Computed values

MgCl2(10-14), top Mg atom (originally bonded to 5 Cl) carrying 2 I (the surface has 2 Cl fewer), 1.56 nm² cell; r2SCAN+rVV10; q_Bader(Mg) 1.71 e; net Bader charge of all ligands -1.59 e; outward displacement of the Mg atom 0.13 Å; minimum bond length of the Mg atom to the surface 2.40 Å; remaining back-bond count of the Mg atom to the surface 3